Formula & Space group & System & Functional & Remark & Result \\
\hline
Al$_{2}$RuPd & Fm-3m, cubic & same cell size and shape as Hf$_{2}$RuPd & MS2 & - & density of states within about 0.2 eV of the Fermi level 0.497 states/eV per atom \\
CaAl3 & Fm-3m & on the lattice of CaMg3 & MS-B86bl & doubtful & density of states within about 0.2 eV of the Fermi level 0.702 states/eV per atom; mean Fermi velocity 7.631 10⁵ m/s \\
SrNiMnZn & R3m, rhombohedral & - & DFT-LDA & - & density of states within about 0.2 eV of the Fermi level 0.972 states/eV per atom; mean Fermi velocity 2.321 10⁵ m/s; spin polarisation near the Fermi level -42.75 %; largest spin moment on one atom 2.787 μB \\
Ag$_{3}$InSb$_{2}$ & I4/mmm, tetragonal & - & HSE06 hybrid DFT & doubtful & density of states within about 0.2 eV of the Fermi level 0.319 states/eV per atom \\
PdTe2 & P-3m1 & -1.5% uniaxial strain along [0001] & r2SCAN meta-GGA & - & density of states within about 0.2 eV of the Fermi level 0.466 states/eV per atom; mean Fermi velocity 6.565 10⁵ m/s; energy relative to the unstrained cell 0.800 meV/atom; uniaxial stress, positive in tension -0.645 GPa \\
RhCu$_{5}$ & P4/mmm, tetragonal & same cell size and shape as AuCu$_{5}$ & r2SCAN meta-GGA & - & density of states within about 0.2 eV of the Fermi level 0.696 states/eV per atom; Drude plasma energy (mean over directions) 5.561 eV; Drude plasma energy (in the basal plane) 5.972 eV; Drude plasma energy (along c) 4.632 eV; resistivity times mean free path, ρλ (mean over directions) 8.557 10⁻¹⁶ Ω m²; resistivity times mean free path, ρλ (in the basal plane) 7.219 10⁻¹⁶ Ω m² \\
ScRuZn2 & I4/mmm & - & optB88-vdW & - & density of states within about 0.2 eV of the Fermi level 0.372 states/eV per atom; mean Fermi velocity 5.960 10⁵ m/s \\
SnGe$_{2}$C & R3m, rhombohedral & under an applied pressure of 4 GPa & BEEF-vdW & - & density of states within about 0.2 eV of the Fermi level 0.064 states/eV per atom \\